| Crystal | Symmetry | Method | Cell volume per atom [A^3/atom] |
|---|---|---|---|
| K2NiCl4 | P4/mmm | PET-OMAD-S (machine-learned potential) | 27.8 |